the aqueous equilibrium [Ga(C2H3O2)(H2O)5]²⁺ + C2H3O2⁻ ⇌ [Ga(C2H3O2)2(H2O)4]⁺ + H2O, ligand, in any protonation state: acetate; r2SCAN-D4/SMD//B3LYP-D4 with no outer waters (remark: the same calculation in ωB97M-V/SMD missed its lab check; the method's mean absolute error on like measurements is 8.8 log units); log₁₀ K_bind (25 °C): 12.6
aqueous equilibrium [VF6]⁻ + F⁻ ⇌ [VF7]²⁻; ωB97M-V/SMD//B3LYP-D4 with 12 explicit outer waters (remark: this method missed its lab check; the method's mean absolute error on like measurements is 1.8 log units); log₁₀ K_bind (25 °C): -12.8; standard reaction free energy ΔG° at 25 °C: 73.0 kJ/mol
aqueous complex formation ([Ni(H2O)6]^2+ + HPO4^2- = [Ni(HPO4)(H2O)5] + H2O), ligand, in any protonation state: phosphate; PBE0-D3(BJ)/SMD//B3LYP-D4 with 12 explicit outer waters (remark: the same calculation in ωB97M-V/SMD missed its lab check; the method's mean absolute error on like measurements is 2.2 log units); log₁₀ K_bind (25 °C): 6.2
the aqueous equilibrium [TiCl(H2O)5]²⁺ + Cl⁻ ⇌ [TiCl2(H2O)4]⁺ + H2O; ωB97M-V/SMD//B3LYP-D4 with no outer waters (remark: this method missed its lab check; the method's mean absolute error on like measurements is 8.1 log units); log₁₀ K_bind (25 °C): 7.0; standard reaction free energy ΔG° at 25 °C: -39.9 kJ/mol
reaction [Zn(H2O)6]²⁺ + C2H3O3⁻ ⇌ [Zn(C2H3O3)(H2O)4]⁺ + 2 H2O in aqueous solution, ligand, in any protonation state: glycolate; ωB97M-V/SMD//B3LYP-D4 with no outer waters (remark: this method missed its lab check; the method's mean absolute error on like measurements is 8.1 log units); log₁₀ K_bind (25 °C): 5.6; standard reaction free energy ΔG° at 25 °C: -32.2 kJ/mol
formation of [Zn(C2O4)2(H2O)]²⁻ from [Zn(C2O4)(H2O)4] and C2O4²⁻ with release of 3 H2O in aqueous solution, ligand, in any protonation state: oxalate; ωB97M-V/SMD//B3LYP-D4 with no outer waters (remark: this method missed its lab check; the method's mean absolute error on like measurements is 8.1 log units); log₁₀ K_bind (25 °C): 11.7; standard reaction free energy ΔG° at 25 °C: -66.9 kJ/mol
formation of [Fe(C3H2O4)(H2O)4]⁺ from [Fe(H2O)6]³⁺ and C3H2O4²⁻ in aqueous solution with release of 2 H2O, ligand, in any protonation state: malonate; r2SCAN-D4/SMD//B3LYP-D4 with no outer waters (remark: the same calculation in ωB97M-V/SMD missed its lab check; the method's mean absolute error on like measurements is 8.8 log units); log₁₀ K_bind (25 °C): 30.2
anation of [In(H2O)6]³⁺ by NCS⁻ in aqueous medium to yield [In(NCS)(H2O)5]²⁺ and H2O, ligand, in any protonation state: thiocyanate; ωB97M-V/C-PCM//B3LYP-D4 with no outer waters (remark: the same calculation in ωB97M-V/SMD missed its lab check); log₁₀ K_bind (25 °C): 12.1
replacement of H2O in [AuBr3(H2O)] by Br⁻ to form [AuBr4]⁻ in aqueous solution; PBE0-D3(BJ)/SMD//B3LYP-D4 with 12 explicit outer waters (remark: the same calculation in ωB97M-V/SMD missed its lab check; the method's mean absolute error on like measurements is 2.2 log units); log₁₀ K_bind (25 °C): 6.6
the aqueous equilibrium [Ru(NH3)(H2O)5]²⁺ + NH3 ⇌ [Ru(NH3)2(H2O)4]²⁺ + H2O; ωB97M-V/SMD//B3LYP-D4 with 12 explicit outer waters plus a DLPNO-CCSD(T) correction found without them (remark: the same calculation in ωB97M-V/SMD missed its lab check; the method's mean absolute error on like measurements is 2.3 log units); log₁₀ K_bind (25 °C): 9.1
the aqueous equilibrium [La(H2O)9]³⁺ + C3H2O4²⁻ ⇌ [La(C3H2O4)(H2O)8]⁺ + H2O, ligand, in any protonation state: malonate; ωB97M-V/C-PCM//B3LYP-D4 with no outer waters (remark: the same calculation in ωB97M-V/SMD missed its lab check); log₁₀ K_bind (25 °C): 17.5
formation of [La(C2H6O7P2)(H2O)6]⁺ from [La(H2O)9]³⁺ and C2H6O7P2²⁻ in aqueous solution with release of 3 H2O, ligand, in any protonation state: 1-hydroxyethane-1,1-diphosphonate; LC-ωPBE-D3(BJ)/SMD//B3LYP-D4 with no outer waters (remark: the same calculation in ωB97M-V/SMD missed its lab check; the method's mean absolute error on like measurements is 8.8 log units); log₁₀ K_bind (25 °C): 15.6